* MoWN₂ (P3m1), P3m1 order with 6% unlike pairs: PET-OMat-S (machine-learned potential) volume 10.2 Å3/atom
* Ta₄CN (P312), +0.8% biaxial strain in the (11-20) plane: PET-MAD-S 1.6 (machine-learned potential) volume 13.7 Å3/atom